Computed values

Crystal; Space group; System; Method; Remark; Result; measured
CuScSeS; C2/m; holes; HSE06 with spin–orbit coupling; -; "maximum S²σ/τ at 300 K for abs(S) ≥ 100 μV/K 3.1 ×10¹⁰ W/(m K² s); maximum S²σ/τ at 600 K for abs(S) ≥ 100 μV/K 30 ×10¹⁰ W/(m K² s)"; -
C3H11AlOSi; C2/c; -; r²SCAN+rVV10; -; maximum phonon frequency 3120 cm^-1; -
OsGe2; C2/m; electrons; r²SCAN with spin–orbit coupling; The undoped crystal's own electrons and holes change the coefficient by 10 μV/K or more up to 10²⁰ per cm³ at 300 K, up to 10²⁰ at 600 K and up to 10²¹ at 900 K, and the second set's often at heavier doping and lower temperature too. Those values, of which some even have their sign reversed, hang on the overlap, and on giving electrons and holes the same relaxation time. HSE06 gives these bands a gap of 0.22 eV; "Seebeck coefficient α for a doping density of 1e+18/cm³ at 600 K 45 uV/K; Seebeck coefficient α for a doping density of 1e+19/cm³ at 600 K 42 uV/K; Seebeck coefficient α for a doping density of 1e+20/cm³ at 600 K 12 uV/K; Seebeck coefficient α for a doping density of 1e+21/cm³ at 600 K -87 uV/K"; -
VGaIn2O6; R3; at 600 kelvin; r²SCAN+U; -; "κL along a 3.4 W m-1 K-1; lattice thermal conductivity along the b axis 3.4 W m-1 K-1; lattice thermal conductivity along [001] 3.7 W m-1 K-1"; -
ilmenite-type SnZnO3; -; n-type carriers; HSE06 with spin–orbit coupling; -; "Seebeck coefficient α for a doping density of 1e+18/cm³ at 900 K -454 uV/K; Seebeck coefficient α for a doping density of 1e+19/cm³ at 900 K -260 uV/K; Seebeck coefficient α for a doping density of 1e+20/cm³ at 900 K -99 uV/K"; -
Sn2ZnO5; Cmcm; n-type carriers; HSE06 with spin–orbit coupling; -; "(PF/τ)_max (300 K) 2.1 ×10¹⁰ W/(m K² s); (PF/τ)_max (600 K) 5.9 ×10¹⁰ W/(m K² s); (PF/τ)_max (900 K) 11 ×10¹⁰ W/(m K² s)"; -
Nb3PbS6; P63/mcm; -; HSE06 with spin–orbit coupling; -; "intrinsic Seebeck coefficient at 300 K with DOS scattering 2 uV/K; intrinsic Seebeck coefficient at 600 K with DOS scattering 3 uV/K; intrinsic Seebeck coefficient at 900 K with DOS scattering 3 uV/K"; -
Cs2Ba3Cu2Sb2S10; C2/m; -; r²SCAN+rVV10; without LO-TO splitting; maximum zone-center phonon frequency (no LO-TO splitting) 426 cm^-1; -
Sr3V2O3S4; P63; -; r2SCAN; without LO-TO splitting; maximum zone-center phonon frequency (no LO-TO splitting) 851 cm^-1; -
MoBr3; P63/mcm; at 300 K; r²SCAN+U+rVV10; -; "phonon frequency at which cumulative κ_lat reaches 50% of the total 48 cm^-1; phonon frequency at which cumulative κ_lat reaches 90% of the total 217 cm^-1"; -
Mo3Gd2O12; P-421m; -; HSE06; -; "optical permittivity ε_opt 3.13; refractive index (RI) 1.77; optical anisotropy Δn 0.046; below-bandgap Fresnel reflectance 0.077; αe 29.3 Å³ per formula unit"; Mo3Gd2O12 (orthorhombic, Pba2): refractive index 1.8146 (single crystal, at 1064.2 nm, middle principal value)
SmKS2; R-3m; -; r²SCAN+rVV10; -; "maximum phonon frequency 298 cm^-1; highest LO phonon frequency at Γ 298 cm^-1; phonon band centre 168 cm^-1; Debye temperature from the mean phonon frequency 323 K; widest gap in the phonon density of states 0 cm^-1; zero-point vibrational energy (ZPVE) 31.3 meV atom⁻¹"; -
Rh2Si; Pnma; -; r2SCAN; -; "phonon free energy at 50 K 39 meV atom⁻¹; phonon free energy at 100 K 37 meV atom⁻¹; phonon free energy at 200 K 22 meV atom⁻¹; phonon free energy at 298 K -2 meV atom⁻¹; phonon free energy at 600 K -119 meV atom⁻¹; phonon free energy at 1000 K -332 meV atom⁻¹"; -
MgGe2Se3; Immm; -; r2SCAN; has imaginary modes; "optical permittivity ε_opt 21.8; refractive index (RI) 4.67; optical anisotropy Δn 1.383; below-bandgap Fresnel reflectance 0.419; αe 27.4 Å³ per formula unit; wavenumber of the highest-lying longitudinal polar phonon 248 cm^-1"; -
Mg2Pt3O8; R-3m; -; r2SCAN; -; mean LO phonon frequency ωLO 63 meV; -
Zn3CdO4; Pmn21; n-type carriers; HSE06 with spin–orbit coupling; -; "Seebeck coefficient α for a doping density of 1e+18/cm³ at 600 K -396 uV/K; Seebeck coefficient α for a doping density of 1e+19/cm³ at 600 K -207 uV/K; Seebeck coefficient α for a doping density of 1e+20/cm³ at 600 K -68 uV/K"; -